Simulation summary

r2SCAN+D3(BJ) gives a 2D sheet of lead iodide (bilayer, 180° twist, I above subsurface I) an a of 4.583 Å, an average distance from each atom to its closest neighbor of 3.244 Å, a z_max − z_min of the atomic positions of 10.87 Å and an interlayer separation d (center to center) of 7.109 Å.
DFT (PBE) predicts that CsKPtC2 [No. 10] (1:1 superlattice) has a me* of 0.27 mₑ.
DFT (PBEsol) gives anatase (titanium dioxide) a mass per unit volume of 3.896 g/cc, an average distance from each atom to its closest neighbor of 1.930 Å, an a of 3.773 Å, a cell length c of 9.564 Å and an average bond length from Ti to its 6 closest atoms of 1.948 Å. Experimentally, it has a density of 3.9 g/cm³ (anatase, theoretical density) and a = 3.786 Å (anatase, 298 K).
DFT (PBEsol) predicts that AgGaSeTe [No. 156] has an atomic volume of 21.9 Å³ per atom.
PET-MAD-S 1.6+D3(BJ) (machine-learned potential) gives BaCaNCl [R3m] an atomic volume of 22.6 Å³ per atom.
rev-vdW-DF2 predicts that a 2D sheet of ordered GaTe0.5Se0.5 (remark: doubtful) has a CBM depth below vacuum of 4.48 eV.
GFN1-xTB (tight binding) gives WSeS [P-3m1] (4 + 4 superlattice) an atomic volume of 17.9 Å³ per atom.
DFT (PBE) predicts that IrPtNi2GeSi3 [No. 6] (2:2 superlattice) (remark: doubtful: it includes the strain energy of another functional's geometry) has an E_form of -0.52 eV/atom.
rVV10 gives InGaAsBi [No. 25] a D(E) averaged from about 0.4 eV below to about 0.4 eV above EF of 0.132 states/eV per atom.
r2SCAN+rVV10 gives a 2D sheet of BiSbSe3 (bilayer, 0° twist, Se atop Sb) (remark: doubtful) an ionisation energy of 5.51 eV.
DFT (PBE) predicts that HfZrTi2Nb2N6 [No. 156] (1:1 superlattice) (remark: doubtful: it includes the strain energy of another functional's geometry) has an E_form of -1.44 eV/atom.
PET-OMAD-S (machine-learned potential) predicts that Zr2TaNbN4 [No. 8] (1:1 superlattice) has a polycrystalline shear modulus in the Voigt-Reuss-Hill approximation of 149.4 GPa, a Young's modulus (Voigt–Reuss–Hill average) of 377.4 GPa, a frequency of the highest optical mode at Γ in the computed cell of 653.4 cm⁻¹, a Poisson's ratio (Hill) of 0.264, an aggregate compressional wave velocity VP of 6.945 km/s and a polycrystalline shear wave velocity of 3.936 km/s.
DFT (PBEsol) predicts that Ga2AlInAs2Sb2 [Pm] (2 + 2 superlattice) (remark: doubtful: the gap is so narrow that the bands may be crossed or inverted) has a theoretical band-gap energy of 0.08 eV.
DFT (PBE) gives Heusler Co2MnTi a total magnetic moment per atom of 1.23 Bohr magnetons per atom.
DFT (LDA) predicts that ZnHg2STe2 [No. 156] has a theoretical band-gap energy of 0.00 eV.
DFT (PBEsol) gives ordered Cs0.5Rb0.5O [No. 59] (3:3 superlattice) an average bond length from Cs to its 6 closest atoms of 2.948 Å.
PBE+D3(BJ) gives a 2D sheet of platinum disulfide (bilayer, parallel stacking, S over S) an ionisation energy of 6.01 eV.
hybrid DFT (HSE06) gives a 2D sheet of indium monosulfide a theoretical lowest direct band-gap energy E_dir of 2.914 eV.
DFT (PBEsol) gives K2Cu2MnCdS4 [No. 115] (1:1 superlattice) an atomic volume of 20.6 Å³ per atom.
BLYP predicts that Mn2Al2SiGe [No. 99] (1:1 superlattice) (remark: doubtful: it includes the strain energy of another functional's geometry) has an E_form of -0.15 eV/atom.
PET-OMat-S (machine-learned potential) predicts that InBNAs [No. 160] has an atomic volume of 15.2 Å³ per atom.
DFT (PBE) predicts that Mn3Cu3Sn2 [P-3m1] (2 + 2 superlattice) has an E_form of 0.09 eV/atom.
optB88-vdW gives TaMoSe4 [No. 187] a theoretical band-gap energy of 0.00 eV.
PET-MAD-S 1.6 (machine-learned potential) predicts that Cs2CdPbF6 [Fm-3m] (1 + 1 superlattice) has an E_form of -2.74 eV/atom.